Simulation summary

r2SCAN+U gives Mn2Fe5Si8O24 (space group Pnnm) a volume of 12 A^3/atom. r²SCAN predicts that Ba$_3$Zn$_2$Sn$_7$ (space group Cmmm) has a Fermi-level density of states g(E$_F$) in the presence of SOC of 0.36 per eV per atom. r²SCAN predicts that Y$_3$CoRh (space group P2$_1$/m) has a Fermi-level density of states of 0.68 per eV per atom. r²SCAN predicts that Ag$_5$Te$_4$ (space group P$\bar{1}$) has a worst-axis ρ$_{0λ}$ of 57.3 ×10⁻¹⁶ Ω m². r²SCAN predicts that PdCuSn$_2$ (space group P2$_1$/m) has an absolute value of eQV_zz/h at the copper nucleus of 20.9 MHz and a max. NQR freq. (Cu) of 10.7 MHz. r²SCAN gives Ba$_5$ZrN$_4$F$_2$ (space group Amm2) a nearest-neighbour Zr–N distance of 2.10 Å, a nearest-neighbour Ba–N distance of 2.55 Å and a nearest-neighbour Ba–F distance of 2.71 Å. r2SCAN+rVV10 gives C5H4N4O (space group P21/c) a number of 2p electrons per carbon atom in filled states of 2.7, an occupied C 2p band center relative to the valence band maximum of -4.90 eV, a number of 1s electrons per hydrogen atom in filled states of 0.6, an occupied H 1s band center relative to the valence band maximum of -6.03 eV, a number of 2p electrons per oxygen atom in filled states of 4.6 and an occupied O 2p band center relative to the valence band maximum of -4.17 eV. r²SCAN predicts that V$_3$AsO$_9$ (space group Cc) has a Pugh ratio (K/G) of 1.27, a longitudinal wave velocity of 2.74 km s⁻¹, a speed of sound (transverse waves) of 1.70 km s⁻¹, an average speed of sound of 1.87 km s⁻¹, a θ$_{Debye}$ of 212 K and a theoretical minimum κ$_L$ of 0.49 W m⁻¹ K⁻¹. r2SCAN+rVV10 predicts that the 119Sn Mössbauer spectrum of LiInSnCl6 (space group P-31c) has a Sn isomer shift δ (vs. CaSnO$_3$ or SnO$_2$) of 4.38 mm/s, a quadrupole splitting ΔE$_Q$ of Sn of 0.05 mm/s, an electric field gradient (EFG) V$_{zz}$ at tin nuclei of -0.55 ×10²¹ V/m² and an asymmetry parameter of the electric field gradient at Sn of 0.00. r²SCAN gives HfGa$_2$Al$_3$ (space group P$\bar{4}$m2) an intensity reflection coefficient at 450 nm of 55 %, an intensity reflection coefficient at 550 nm of 60 %, an intensity reflection coefficient at 633 nm of 62 % and an intensity reflection coefficient at 650 nm of 61 %. HSE predicts that Ba$_3$LaRh$_2$O$_9$ (space group P$\bar{3}$m1) has a maximum absolute local magnetic moment on Rh (atomic-sphere integration) of 0.88 Bohr magnetons and a maximum absolute local magnetic moment on O (atomic-sphere integration) of 0.22 Bohr magnetons. r²SCAN predicts that Rh$_2$HfGa (space group I4/mmm) has a Fermi-level density of states g(E$_F$) in the presence of SOC of 0.24 per eV per atom. r²SCAN predicts that VCo$_3$Ni$_4$ (space group I4/mmm) has a worst-axis ρ$_{0λ}$ of 18.1 ×10⁻¹⁶ Ω m² and a spin polarisation of the current of -3 %. r²SCAN gives Mg$_4$NbPt$_5$ (space group P4/mmm) a CIELAB lightness of 84, a color coordinate a* of 2, a b* of 6 and a chroma in the CIE L*a*b* colour space of 7. r²SCAN predicts that Ca$_2$Pd$_2$Sn (space group C2/c) has a number of 4d electrons per palladium atom in filled states of 9.5, a band center ε_4d − E$_F$ of occupied Pd states of -3.10 eV, a number of 5s electrons per tin atom in filled states of 1.6, a band center ε_5s − E$_F$ of occupied Sn states of -7.55 eV, a number of 5p electrons per tin atom in filled states of 3.5 and a band center ε_5p − E$_F$ of occupied Sn states of -2.61 eV. r²SCAN predicts that W$_3$NiRh$_4$ (space group I4/mmm) has a free-carrier plasma frequency of 3.98 eV, an rms electron group velocity at E$_F$ of 3.65 ×10⁵ m/s, a ρ$_0$ × λ of 13.0 ×10⁻¹⁶ Ω m², a minimum plasma energy ħω_p of 2.79 eV, a largest intraband plasma frequency of 4.46 eV and a ρλ product along the best axis of 10.6 ×10⁻¹⁶ Ω m². r²SCAN gives Mg$_2$MnPt$_9$ (space group P4/mmm) a total magnetic moment per atom of 0.3 Bohr magnetons per atom. r²SCAN predicts that LaAu$_8$Zn$_4$ (space group I4/mmm) has an average QTAIM atomic volume of La of 20.1 Å^3, an average QTAIM atomic volume of Au of 20.5 Å^3 and an average QTAIM atomic volume of Zn of 11.7 Å^3. r2SCAN+U shifted to the HSE06 gap gives Mn$_3$Sb(PO$_4$)$_4$ (space group Pm) an index of refraction for b-polarized light (589 nm) of 1.74, a principal refractive index at 589 nm (36° from a) of 1.86 and a n (λ = 589 nm, E at 37° to c) of 2.11. r2SCAN+rVV10 predicts that BiMoS (space group C2/m) (remark: metallic, and in good metals electrons carry most of the heat) has a Pugh ratio (K/G) of 1.62, a longitudinal wave velocity of 3.63 km s⁻¹, a speed of sound (transverse waves) of 2.11 km s⁻¹, an average speed of sound of 2.34 km s⁻¹, a θ$_{Debye}$ of 249 K and a theoretical minimum κ$_L$ of 0.56 W m⁻¹ K⁻¹. r²SCAN predicts that Sr$_4$MgSb$_3$O$_{12}$ (space group Im$\bar{3}$m) has a K$_0$ of 144 GPa. r²SCAN predicts that LaAlTeO$_6$ (space group P$\bar{3}$1c) has an average QTAIM atomic volume of La of 19.1 Å^3, an average QTAIM atomic volume of Al of 3.2 Å^3, an average QTAIM atomic volume of Te of 8.4 Å^3 and an average QTAIM atomic volume of O of 14.3 Å^3. r²SCAN predicts that TiNb$_2$B$_6$ (space group P6/mmm) has a volume of 9 A^3/atom. r²SCAN gives Pd$_3$ScO$_6$ (space group Cmmm) a volume of 11 A^3/atom.